Within DFT-r2SCAN, ordered Si0.5Ge0.5 [Imm2, #44] (biaxially strained by +1% in the (010) plane, cell otherwise fixed) is found to have an orientationally averaged effective hole mass (harmonic average) of 0.152 mₑ.
Cs2 F3 I3 Pb2 [Pmm2, #25] was studied in PET-MAD-S 1.6 (machine-learned potential), where its average volume per atom equals 40.3 Å3/atom.
Within DFT-PBE, Mn2AuGa [P4/mmm] is found to have an average volume per atom of 15.3 Å3/atom.
Al1 B3 N2 P2 [P3m1, #156] was studied in rev-vdW-DF2, where its N(E) within ~0.2 eV of EF equals 0.243 states/eV per atom.
the cesium lanthanum zirconium oxide CsLaZr2O6 [Amm2, #38] was studied in SevenNet-l3i5 (machine-learned potential) (remark: without LO-TO splitting), where its maximum zone-center phonon frequency (no LO-TO splitting) equals 689 1/cm.
Within SevenNet-0 (machine-learned potential), the vanadium molybdenum nitride VMo7N8 [P3m1, #156] (remark: without LO-TO splitting) is found to have a maximum zone-center phonon frequency (no LO-TO splitting) of 654 1/cm.
Within DFT-HSE06, AuLi2AsS4 [P-42m] is found to have a theoretical E_gap of 1.17 eV.
An isolated sheet of GeSb2Te4 (GST124) (strained +1% along both in-plane axes) was studied in DFT-PBE (remark: doubtful), where its CBM depth below vacuum equals 4.40 eV.
Within GFN1-xTB (tight binding), a sheet of W2S3Se (-1.5% uniaxial strain along a shortest lattice vector) is found to have an orientationally averaged effective hole mass (harmonic average) of 0.721 mₑ, a strain energy of 2.471 meV per atom and an in-plane uniaxial stress (+ tensile, − compressive) of -1.794 N/m.
As5 Ga6 P1 [P3m1, #156] was studied in DFT-PBEsol, where its orientationally averaged effective hole mass (harmonic average) equals 0.110 mₑ.
Within DFT-PBE, a sheet of GeSSe (+2% biaxial strain in its plane) is found to have an average nearest-neighbor distance ⟨dNN⟩ of 2.517 Å, a separation of the outermost nuclei along the surface normal of 2.873 Å, a shortest bond length from Ge to its first coordination sphere of 2.490 Å and a maximum first-shell bond length around germanium of 2.571 Å.
ordered In0.25Ga0.75Se0.5S0.5 [P3m1, #156] ((0001) biaxial strain, ε = +3%) was studied in HSE06@PBE, where its theoretical E_gap equals 1.00 eV.
Within rev-vdW-DF2, Al2Pb [I4/mmm] (remark: doubtful: it relaxed to a cell whose proportions differ from the given one's by over 8%; without LO-TO splitting) is found to have a maximum zone-center phonon frequency (no LO-TO splitting) of 201 1/cm.
CaCl2-type calcium bromide ((100) biaxial strain, ε = +2.4%) was studied in PBE+D3(BJ), where its orientationally averaged effective hole mass (harmonic average) equals 0.846 mₑ, its strain energy equals 3.569 meV per atom and its average in-plane stress (tensile positive) equals 0.752 GPa.
ordered Cd0.5Zn0.5WO4 [P2, #3] was studied in HSE06@PBE, where its theoretical E_gap equals 4.70 eV.
SmPtGa3 intermetallic [I-4m2, #119] was studied in SevenNet-l3i5 (machine-learned potential) (remark: not the ground state), where its average volume per atom equals 19.0 Å3/atom.